Simulation summary

An In atom (bonded to 5 O and 1 H; to 6 O without the defect; 1.96 Å from the defect) at an O vacancy holding one H (charge +1; as H on metal; the missing O was bonded to 2 In, 1 Ga and 1 Zn; nearest metals Zn at 1.8 Å, In at 2.0 Å, In at 2.1 Å, Ga at 2.8 Å and Ga at 3.5 Å) in a-In–Ga–Zn–O with cation ratio In:Ga:Zn = 3:1:2 was studied in DFT (r2SCAN) (remark: such values missed their lab check, which had only other elements; a learned potential made the glass), where its ¹¹⁵In nuclear quadrupole coupling constant (C_Q) equals 205 MHz and its EFG asymmetry parameter η equals 0.71.
An F atom (bonded to W; accepting an H bond from O; one of 5 alike) of intact adsorbed WF6 on hydroxylated α-Al2O3(0001), with 15.3 bridging OH per nm² (coverage 0.73 per nm²) was studied in r²SCAN on r²SCAN+rVV10 geometries (remark: a bond of the surface opens), where its F Bader charge (ground state) equals -0.64 e and its range of initial-state F 1s core-level shifts among like atoms (max − min) equals 0.26 eV.